4H-SiC, Cu substituting for C, site 2a, first coordination shell 4 × Si, average site–Si distance 1.89 Å
functional: r²SCAN
remark: this charge state isn't settled
shortest Cu–Si separation, defect charge 0: 2.11 Å
distance of the Cu atom from the lattice site, charge 0: 0.01 Å
shortest Cu–Si separation, defect charge -1: 2.06 Å
distance of the Cu atom from the lattice site, charge -1: 0.27 Å

the gas-phase dissociative ionization e⁻ + HfO(OH)2 → Hf(OH)2⁺ + O + 2 e⁻
functional: B2GP-PLYP-D3(BJ)//ωB97X-D3(BJ)
remark: not checked against measurements
0 K thermochemical limit for the reaction: 13.49 eV

baddeleyite-type HfO2, Fe in an interstitial position, charge +3, spin 3/2, about Ci symmetry, nucleus: Hf with 7 O at 2.02 to 2.24 Å and 1 Fe at 2.59 Å, 2.59 Å from the atom with the most spin, mean of 2 alike
functional: DD-PBE0 on HSE06 geometries
net unpaired spin inside the atomic Voronoi polyhedron: -0.006 electrons

amorphous SiO2 with 4.1 OH per nm², reaction O-H* + SiPh(OMe)3 → O-SiPh(OMe)2* + MeOH (first ligand exchange), 1.45 nm² cell
functional: HSE06-D3(BJ)//r2SCAN+rVV10
remark: r2SCAN+rVV10 missed its lab check on barriers; one patch of a glass that a learned potential made
Ea from the adsorbed state: 1.47 eV
apparent activation energy (TS relative to the separated reactants): -0.17 eV
ΔE‡_rev (adsorbed products): 1.32 eV
effective energy barrier including the desorption step (largest climb from any state to any later state): 1.47 eV